formula; symmetry; expt.; theory; remark; result
Li2GeIrO6; P2221; -; DFT (r2SCAN); -; "shear modulus 72 GPa; Young's modulus 183 GPa"
Ba3Nb2Tc2O12; Pn-3m; -; hybrid DFT (HSE06); -; calculated band gap 1.4 eV
CoNi3Si4; Pm; -; DFT (r2SCAN); -; "density 6.11 g/cm³; energy above competing phases 8 meV/atom; cohesive energy 5.14 eV/atom; states at Fermi level 0.25 per eV per atom"
C3N4; P63/m; C3N4 (cubic (c-C3N4), primitive): density = 2.62 g/cm³ (X-ray density, recovered to ambient, X-ray diffraction); r²SCAN+rVV10; -; "density 3.57 g/cm³; cohesive energy 5.61 eV/atom"
Ti3Cu3Sb4; Fdd2; -; r²SCAN+rVV10; -; "largest atomic moment 1.03 μB; magnetisation 0.19 T; size of the spin polarisation at Fermi level 78 %; lead of parallel spins over the best other order 27 meV per magnetic atom"
Mn3AlB; Pm-3m; -; SCAN; -; volume 13 Å³/atom
CaCuBi; P63/mmc; -; DFT (r2SCAN); -; formation energy -0.6 eV/atom
Co3Al4; R-3m; -; DFT (r2SCAN); the magnetic order is undecided; "largest atomic moment 0.51 μB; magnetisation 0.00 T; size of the spin polarisation at Fermi level 0.00 %; lead of parallel spins over the best other order -1 meV per magnetic atom"
La2CuFeO6; R-3; -; r²SCAN+U; -; formation energy -2.6 eV/atom
HgCdS2; P-4m2; -; r²SCAN+rVV10; -; net magnetic moment 0.0 μB/atom
Ca3TbAlTi3O12(010); Pc; -; DFT (r2SCAN); 4f levels left out; ionization energy 6.4 eV
GeTaS4; P3m1; -; r²SCAN+rVV10; -; "density 5.36 g/cm³; energy above competing phases 63 meV/atom; cohesive energy 4.86 eV/atom; states at Fermi level 0.30 per eV per atom"
CoThCl6; P2/c; -; r²SCAN+U+rVV10; -; volume 25 Å³/atom
Ag2CrSi; P4mm; -; DFT (r2SCAN); -; "largest atomic moment 3.17 μB; magnetisation 0.04 T; size of the spin polarisation at Fermi level 6 %"
Lu2VO5; P212121; -; r²SCAN+U; the magnetic order is undecided; "largest atomic moment 0.76 μB; magnetisation 0.12 T; lead of parallel spins over the best other order 0.0 meV per magnetic atom"
IrMo3Te5; P-1; -; DFT (r2SCAN); -; net magnetic moment 0.0 μB/atom